r2SCAN gives kappa-phase BMo4Zr9 a Vzz at the B nucleus of -0.80 ×10²¹ V/m², a B-site field-gradient asymmetry parameter of 0.00, a magnitude of the B quadrupole coupling constant of 0.787 MHz and a highest B NQR frequency of 0.393 MHz. r²SCAN+rVV10 predicts that Na2PuSnTe4 (P2/m) has a Vzz at the Sn nucleus of 1.90 ×10²¹ V/m² and a Sn-site field-gradient asymmetry parameter of 0.13. r2SCAN predicts that FePZr (P4/nmm) has a Vzz at the Zr nucleus of -2.05 ×10²¹ V/m², a Zr-site field-gradient asymmetry parameter of 0.00, a magnitude of the Zr quadrupole coupling constant of 8.71 MHz, a highest Zr NQR frequency of 2.61 MHz, a Vzz at the Fe nucleus of 0.18 ×10²¹ V/m² and a Fe-site field-gradient asymmetry parameter of 0.00. r²SCAN+rVV10 gives C8H24AsInSi2 (P-1) a Vzz at the In nucleus of -27.8 ×10²¹ V/m², an In-site field-gradient asymmetry parameter of 0.80, a magnitude of the In quadrupole coupling constant of 520 MHz, a highest In NQR frequency of 81.9 MHz, a Vzz at the As nucleus of 5.19 ×10²¹ V/m² and an As-site field-gradient asymmetry parameter of 0.97. r²SCAN+U predicts that Mn2O6Sr3 (I4/mmm) has a Vzz at the Mn nucleus of -5.68 ×10²¹ V/m², a Mn-site field-gradient asymmetry parameter of 0.00, a magnitude of the Mn quadrupole coupling constant of 45.3 MHz and a highest Mn NQR frequency of 13.6 MHz. r2SCAN gives Ba2Cu3NaS5 (C2/m) a Vzz at the Na nucleus of -0.067 ×10²¹ V/m², a Na-site field-gradient asymmetry parameter of 0.66, a magnitude of the Na quadrupole coupling constant of 0.168 MHz and a highest Na NQR frequency of 0.090 MHz. r2SCAN predicts that AgAuPt (C2/m) has a Vzz at the Ag nucleus of -2.42 ×10²¹ V/m² and an Ag-site field-gradient asymmetry parameter of 0.77. r2SCAN gives CoMg6Sn2 (P-62m) a Vzz at the Co nucleus of 6.85 ×10²¹ V/m², a Co-site field-gradient asymmetry parameter of 0.00, a magnitude of the Co quadrupole coupling constant of 69.5 MHz, a highest Co NQR frequency of 14.9 MHz, a Vzz at the Sn nucleus of 21.6 ×10²¹ V/m² and a Sn-site field-gradient asymmetry parameter of 0.00.